[r²SCAN+rVV10] polar o-HfO2 with 6.25% of the cations replaced by Lu and 1.56% of the O sites left vacant as compensation, (001) film at 0% biaxial strain, one quasi-random Hf30Lu2O63 cell, uniform polarization reversal through the tetragonal structure: mean anion displacement between the two polarization states, relative to the cations = 0.541 Å, path-averaged dynamical charge of the anion = -1.95 e
[r²SCAN+rVV10] antipolar orthorhombic Pbca HfO2 with a neodymium cation fraction of 6.25% and a compensating oxygen-vacancy concentration of 1.56% of O sites, clamped to the polar phase's (111) plane at -2% biaxial strain, in its own lowest orientation, one quasi-random Hf30Nd2O63 cell (remark: not checked against measurements; 4f levels left out): calculated band gap (counting any defect levels) = 3.8 eV
[ωB97M-V//ωB97X-D3(BJ)] reaction of BBrF2 with HF to form BF3 and HBr in the gas phase (remark: this method missed its lab check on activation energies): enthalpy of the singlet transition state relative to the separated reactants at 298 K = 34.5 kJ/mol
[LC-ωPBE-D3(BJ)/SMD//B3LYP-D4] hydrolytic cleavage of the silicon–nitrogen bond of the SiCN model compound SiF3-NHSi(CH3)3 facilitated by aqueous H3PO4, 3 further explicit waters, etchant at 1 mol/L, associative path (remark: this method missed its lab check; ωB97M-V's Si-N barriers are far below those from measured etch rates): effective activation Gibbs energy at 25 °C (maximum rise above the lowest preceding minimum, reactants included) = 65.4 kJ/mol, log10(k_Eyring/s⁻¹) per bond at 25 °C with 1 mol/L etchant = 1.3